| Crystal | Space group | System | Method | Remark | Result |
|---|---|---|---|---|---|
| clean (001) surface of InAs in the β2(2×4) structure | - | reaction AsH2C(CH3)3(g) → AsHC(CH3)3* + H* (dissociative adsorption) at the two atoms of one dimer (bare As and bare As), top dimer, 2.96 nm² surface cell | r²SCAN+rVV10 | this method missed its lab check on barriers | transition-state energy relative to the separated reactants 0.45 eV; reverse barrier from an intermediate 1.40 eV |
| α-quartz SiO2(0001) with 9.7 geminal silanols per nm² | - | O atom (in a molecule with no bond to the surface; bonded to H and C; donating an H bond to O) of intact adsorbed acetic acid, coverage 0.70 per nm² | HSE06 ΔSCF on r²SCAN+rVV10 geometries | not checked against measurements | BE(O 1s) − BE(O 1s of O bonded to H and C in gaseous AcOH) -0.27 eV |
| a-InGaZnO (In:Ga:Zn = 2:1:2) | - | O atom (bonded to 3 In; 2.92 Å from the defect) at an O vacancy holding one H (charge -1; as H on metal; the missing O was bonded to 3 In and 1 Ga; nearest metals Ga at 1.8 Å, In at 2.2 Å, In at 2.4 Å, In at 2.5 Å and Ga at 3.4 Å) | HSE06 on r²SCAN geometries | such values missed their lab check; a learned potential made the glass; it may ionize in a larger cell; metals trap two of the electrons, and in HSE06 such forms are almost never as stable as charge +1 | ¹⁷O NMR quadrupolar coupling parameter C_Q 6.14 MHz |
| tungsten disulfide | - | S PKA, 2H, PKA with 3 W neighbours, 150 atoms, T = 0 K, r2SCAN+rVV10 lattice, direction [-1 0.04 0.96 0.42], 4° from the closest bond vector, passing 0.2 Å from the W atom 2.4 Å ahead | r²SCAN molecular dynamics | - | maximum excursion d_max of the primary knock-on atom (PKA) following a recoil of 6.91 eV 1.12 angstrom; maximum excursion d_max of the primary knock-on atom (PKA) following a recoil of 9.95 eV 1.55 angstrom; maximum excursion d_max of the primary knock-on atom (PKA) following a recoil of 14.3 eV 2.29 angstrom; maximum excursion d_max of the primary knock-on atom (PKA) following a recoil of 15.7 eV 2.56 angstrom; maximum excursion d_max of the primary knock-on atom (PKA) following a recoil of 17.2 eV 6.19 angstrom |
| slab model of the tetragonal ZrO2 (001) surface (P42/nmc, free-standing, 4 cation layers) | - | indexed with a = 3.6 Å, b = 3.6 Å, c = 5.2 Å, coverage of 2 H2O per 26 Å² on each surface | LDA on r²SCAN+rVV10 geometries | the same calculation in r2SCAN+rVV10 missed its lab check; it may have no barrier to the lower form; only metastable | surface formation energy (mean of both faces, relative to the crystal and free H2O at 0 K) -0.38 J/m²; ΔE_ads per H2O vs. the bare slab (exothermic if negative) -1.632 eV |
| surface reaction cyclo[C(CH3)(O)CHCHCHCH](ads) → cyclo[C(CH3)(O)CHCCHCH](ads) + H(ads) on Rh(100) | - | - | harmonic transition-state theory on RPBE//rev-vdW-DF2 | - | log10 of the rate constant of the forward reaction in s⁻¹ at 200 °C 4.1; log10 of the rate constant of the forward reaction in s⁻¹ at 300 °C 5.7; log10 of the rate constant of the forward reaction in s⁻¹ at 400 °C 6.9; log10 of the reverse rate coefficient in s⁻¹ per surface site at 300 °C, for unit coverages of the reacting species 9.2 |
| the gas-phase ligand exchange MoO2(C2H5)Br + Zn(C2H5)2 → MoO2(C2H5)2 + Zn(C2H5)Br | - | - | ωB97X-D3(BJ) | - | entropy of reaction at 298 K and 1 bar -12.1 J/(mol K); ZPE correction to ΔH_rxn 0.2 kJ/mol |
| aqueous-phase scission of the silicon–oxygen bond in Si(OSiH3)(OH)2-OSiH3 (a molecular model for SiO2) by the HF2⁻ ion | - | 6 extra explicit H2O, [etchant] = 1 M, associative pathway | LC-ωPBE-D3(BJ)/SMD//B3LYP-D4 | this method missed its lab check; in ωB97M-V/SMD it lies below a neighboring minimum, so is no barrier from that side | ΔG‡(TS2, H transfer) measured from the separated reactants at 25 °C 39.1 kJ/mol |
| W2N | I41/amd | Zr on W's site | r²SCAN | not checked against measurements; the host's order may not be its lowest; the ideal crystal is unstable in this method | dissolution energy of Zr with elemental bulk Zr and W as reference states -2.27 eV |
| clean tetragonal SrTiO3(001) with SrO as the outermost layer | - | etch step SOCl2(g) → Cl (on 4 Sr) + SOCl (on 1 O and 3 Sr), with the surface's Ti-O, Sr-O, Sr-O and Sr-O parted (SOCl2 breaking its S-Cl bond), 1.21 nm² slab cell | r²SCAN+rVV10 | the saddle covers only a later part of the step; the saddle may be that of another motion | change in zero-point energy from the separated reactants to the transition state 0.05 eV |
| W | Im-3m | interstitial O at the ⟨100⟩ edge dislocation, Burgers vector ⟨100⟩, line along ⟨011⟩, glide plane (011), one defect per 8.9 Å of line | RPBE on PBEsol geometries | the same calculation in r2SCAN missed its lab check | binding energy to the dislocation (positive = attractive) 3.96 eV |
| In dangling bond with two As and one O back bonds near the interface between Al2O3 and In-terminated InAs(001) | - | 0.7 Å into the InAs from interface 2, the lower cation-terminated (001) face of InAs against Al2O3, total charge 0, reaction: among the atoms of In• + HF, a step that breaks In-As and F-H and forms In-O, In-H and Al-F | LC-ωPBE | one path at one site in one model; a more direct path may be much lower; not checked against measurements | forward reaction barrier 0.19 eV |